[AM05] InGaAlSb3 [Imm2], (100) surface, 8.9 Å film: ionisation energy = 4.45 eV